According to PBEsol+D3, a neutral Si vacancy (site 2 of 2) in MgZnSi2N4 (Pc) (32-atom cell, from the pure elements) (remark: doubtful: it includes the strain energy of another functional's geometry) has a formation energy of 12.0 eV.

At the r2SCAN meta-GGA level, the (11-20) surface of MgZnSSe (P3m1) (6.0 Å film) shows an ionization energy of 6.3 eV.

According to GGA-PBEsol, a neutral missing O atom (VO) (next to 2 Nb) in K$_{2}$NbO$_{6}$Ta (P4/mmm) (30-atom cell) (remark: doubtful) has a net spin moment of the cell of 0.409 μB and a largest spin moment on one atom of 0.117 μB.

At the HSE06@PBE level, a nanosheet of As$_{2}$Te$_{3}$ (C2/m) (3 layers) shows an electron affinity of 4.1 eV.

At the GGA-PBEsol level, the (010) surface of GaAlN2 (Pmc21) (16.5 Å film) shows an ionization energy of 5.8 eV.

At the GGA-PBEsol level, a Si atom occupying a N lattice site (SiN) (site 5 of 6) in Al$_{5}$N$_{6}$Sc (Cm) (1 in 18) shows a calculated widest gap near the Fermi level of 1.796 eV and a calculated gap between filled and empty levels of 0.000 eV.

According to GGA-PBE, a slab cut parallel to the (111) plane of Fe$_{3}$Pt (about 8 Å thick) has a density of states within about 0.2 eV of the Fermi level of 1.204 states/eV per atom, a spin polarisation near the Fermi level of -62.18 % and a largest spin moment on one atom of 2.766 μB.

At the GGA-PBEsol level, ZrSnGeSi3N8 (R3m) shows a hole mass (harmonic mean over directions) of 0.530 m_e, a shear modulus (Hill average) of 126.0 GPa, a Young's modulus (Hill average) of 317.6 GPa, an elastic constant C11 of 422.9 GPa, an elastic constant C12 of 137.2 GPa and an elastic constant C13 of 119.2 GPa.

According to MACE-MPA-0+D3(BJ) (machine-learned potential), SbScSe$_{2}$Te (R3m) has a volume of 26 Å³/atom.

According to GGA-PBE, a (100) film of MnFeGe4 (about 9 Å thick, with Si for the outermost Ge) has a work function of 4.7 eV.

According to HSE06 hybrid DFT, Li$_{2}$S$_{3}$Sb$_{2}$Se (P1) (remark: doubtful: it includes the strain energy of another functional's geometry) has an energy of mixing from LiSbS2 and LiSbSe2 in the C2/c structure of 4.618 meV/atom.

At the PET-OMat-S (machine-learned potential) level, Hg$_{2}$STe (P$\bar{4}$m2) shows a bulk modulus of 41 GPa.